BiO3Rb3 (P213)
functional: r2SCAN
average volume per atom: 24 Å^3/atom

Hf5Hg3N5Sc (P3m1)
functional: r2SCAN
average volume per atom: 15 Å^3/atom

Y20Hf9N32 (Cm)
functional: HSE06
average volume per atom: 14 Å^3/atom

BeCaCdF4O4S (I-4m2)
functional: HSEsol
average volume per atom: 12 Å^3/atom

MnO4Ti (Cmmm)
functional: HSE06
average volume per atom: 10 Å^3/atom

Tl2Rh2O7 (Fd-3m)
functional: SCAN
average volume per atom: 12 Å^3/atom

Mg2Pd5Te (Pbam)
functional: r2SCAN
average volume per atom: 16 Å^3/atom

AgAlS4Sn2 (P21/c)
functional: r²SCAN+rVV10
average volume per atom: 23 Å^3/atom

B6RhZr2 (Pbam)
functional: r2SCAN
average volume per atom: 10 Å^3/atom

Ga3Ni3Si4 (Im-3m)
functional: r2SCAN
average volume per atom: 14 Å^3/atom

In15Mo8NbO48 (Cmm2)
functional: r²SCANh
average volume per atom: 12 Å^3/atom

Au3C4Ta8 (P-3m1)
functional: r2SCAN
average volume per atom: 15 Å^3/atom

Ti6C5 (P3112)
functional: r2SCAN
average volume per atom: 11 Å^3/atom

AsK5Mo4O16 (P-1)
functional: r2SCAN
average volume per atom: 16 Å^3/atom

Bi2O4STh (P2/m)
functional: r2SCAN
average volume per atom: 17 Å^3/atom

AgLa11Nb4O28 (P1)
functional: r2SCAN
average volume per atom: 15 Å^3/atom

Al3MoSc2 (R-3m)
functional: r2SCAN
average volume per atom: 18 Å^3/atom

NiAlIO6 (P42nm)
functional: r2SCAN
average volume per atom: 10 Å^3/atom

DyIn3O6 (I212121)
functional: r2SCAN
average volume per atom: 14 Å^3/atom

AlBr3Y3 (Pm-3m)
functional: r²SCAN+rVV10
average volume per atom: 28 Å^3/atom

AsHf4Te7 (P3m1)
functional: r2SCAN
average volume per atom: 31 Å^3/atom

Nb7O10Sr2 (I4/mmm)
functional: r2SCAN
average volume per atom: 13 Å^3/atom

KCa2La2Fe2TiSbO12 (P21)
functional: r2SCAN
average volume per atom: 13 Å^3/atom

As3Bi4Se (Pm)
functional: r²SCAN+rVV10
average volume per atom: 28 Å^3/atom